Computed values

Task: estimate the HSE06+D3 result for Zr2SSe3 (Pmn21).
Answer: atomic volume 26 Å³ per atom

Q: What does HSE06 give for a neutral Te vacancy (site 2 of 2) in Cd6SSe3Te2 (Cm) (24-atom cell)?
A: The calculated widest gap in the density of states around EF is 1.404 eV and the calculated energy gap between occupied and unoccupied states is 1.404 eV.

Q: What does MACE-MPA-0 (machine-learned potential) give for a neutral Mg vacancy (12-fold site) in Mg8LaZn4 (I4/mmm) (52-atom cell, from the pure elements)?
A: The E_f is 0.9 eV.

Task: estimate the PBEsol result for the (100) surface of Sr4Sb2N (I4/mmm) (12.6 Å film).
Answer: workfunction 3.4 eV